{"compound": "BaPbNb2O6", "space_group": "P4/mmm", "system": "neutral Nb interstitial, 30-atom cell, from the pure elements", "method": "RPBE", "remark": "doubtful: it includes the strain energy of another functional's geometry", "formation energy [eV]": 5.9}
{"compound": "MnAl₂O₄ spinel", "system": "neutral vacancy on the manganese sublattice, 56-atom cell, from the pure elements", "method": "PW91", "remark": "doubtful: it includes the strain energy of another functional's geometry", "formation energy [eV]": 3.9}
{"compound": "In₂GaAl₂As₅", "space_group": "Cm", "system": "neutral vacancy on the arsenic sublattice (next to 3 Al and 1 In), 30-atom cell, from the pure elements", "method": "MACE-MPA-0 (machine-learned potential)", "formation energy [eV]": 2.9}
{"compound": "SnGeSi2O8", "space_group": "C2", "system": "neutral Ge-on-Si antisite, 24-atom cell, from the pure elements", "method": "DFT-PBE", "remark": "doubtful: it includes the strain energy of another functional's geometry", "formation energy [eV]": 3.8}
{"compound": "HfRh3", "space_group": "Pm-3m", "system": "neutral H interstitial, 32-atom cell, Rh-rich", "method": "DFT-PBE", "formation energy [eV]": -0.5}
{"compound": "Na₆TlBi", "space_group": "R-3m", "system": "neutral vacancy on the sodium sublattice (next to 1 Bi, 10 Na and 3 Tl), 32-atom cell, from the pure elements", "method": "DFT-PBEsol", "formation energy [eV]": 0.4}
{"compound": "Hf₃ZrO₈", "space_group": "Amm2", "system": "neutral vacancy on the oxygen sublattice (site 4 of 6), 24-atom cell, from the pure elements", "method": "WC", "remark": "doubtful: it includes the strain energy of another functional's geometry", "formation energy [eV]": 6.4}
{"compound": "HfZrCN", "space_group": "R3m", "system": "neutral zirconium-on-hafnium antisite, 28-atom cell, from the pure elements", "method": "MACE-MPA-0 (machine-learned potential)", "formation energy [eV]": 0.2}